When an In atom (with a share of the trapped electrons; neighbours O at 2.27, 2.27, 2.29 and 2.40 Å; nearest metal Zn at 2.68 Å; 1.6 Å from the defect) at an O vacancy (charge 0; the missing O was bonded to 1 In and 3 Zn; nearest metals Zn at 1.6 Å, In at 1.6 Å, Zn at 2.3 Å, Zn at 3.0 Å and Zn at 3.1 Å) in amorphous InGaZnO4 of low density (4.75 g/cm³) is calculated with r²SCAN (remark: not checked against measurements; a learned potential made the glass; includes a lasting rearrangement of the glass; with the core hole its sign may differ), the initial-state In 1s binding-energy shift (relative to its element's mean in the defect-free film) is 0.44 eV and the initial-state In 1s binding-energy shift (relative to the same atom without the defect) is 0.15 eV.